Calculated properties

Task: estimate the HISS result for oxygen vacancy occupied by one hydrogen atom in amorphous InGaZnO4 (quench rate 270 K/ps) (Fermi level at the conduction band minimum, against ½O2 and ½H2) (remark: a learned potential made the glass; not checked against measurements).
Answer: SD of E_form over sites (charge state +1) 0.48 eV

Q: What does HSE06 ΔSCF on r2SCAN geometries give for a germanium vacancy (V(Ge)) in α-quartz GeO2 (charge -2, atom: O with 2 Ge at 1.75 to 1.91 Å, part of the defect) (remark: such values missed their lab check)?
A: The O 1s core-level shift relative to the perfect crystal is -2.60 eV.

Task: estimate the r²SCAN result for the oxygen interstitial adjacent to a single vacancy (O(i)–V(Si)) in Si (net spin 0 μB at charge 0 and 1 μB at charge -1) (remark: this method missed its lab check).
Answer: ε(1-/0) − Ev 0.62 eV and Ec − ε(1-/0) 0.15 eV

Q: What does ωB97X-D3(BJ) give for gaseous Ge(OH)(dmamp)⁻ (doublet, rearranged, anion of: (1-dimethylamino-2-methyl-2-propoxo)(hydroxo)germanium) (remark: the ion is at best metastable)?
A: The energy of zero-point vibrations is 5.778 eV.

Task: estimate the GGA-PBEsol result for the band of the O-H stretch of OH bonded to Si (2 modes per cell) at the reacting site before the step Hf-O-H* + HfCl4 → Hf-O-HfCl3* + HCl (earlier: HfCl4 binds at O-H and loses Cl as HCl, then H2O replaces the grafted group's Cl with OH, releasing HCl (three times)) on α-cristobalite SiO2(101) with 4.9 single silanols per nm² (1.6 nm² cell) (remark: not checked against measurements).
Answer: surface-normal component of the infrared intensity per cell 7.1 km/mol

Task: estimate the scalar-relativistic CCSD(T) result for the boron–germanium neutral-atom pair in isolation (lowest electronic state found, head-on collision, by centre-of-mass energy) (remark: not checked against measurements).
Answer: apsis of the collision at 1000 eV 0.3388 Å and apsis of the collision at 3000 eV 0.2054 Å

Q: What does ωB97M-V//ωB97X-D3(BJ) give for the gas-phase dissociative ionization e⁻ + WO2Me → WO2⁺ + CH3 + 2 e⁻ (remark: not checked against measurements)?
A: The thermochemical onset at 0 K is 12.25 eV.

Q: What does GGA-PBEsol give for polar o-HfO2 with 6.25% of the cations replaced by Ce ((111) film at +3% biaxial strain, one quasi-random Hf30Ce2O64 cell, single domain, axis 1 the long one and 3 along the polarization as counted from fluorite) (remark: not checked against measurements)?
A: The elastic stiffness constant C44 is 75 GPa, the elastic stiffness constant C55 is 41 GPa and the elastic stiffness constant C66 is 90 GPa.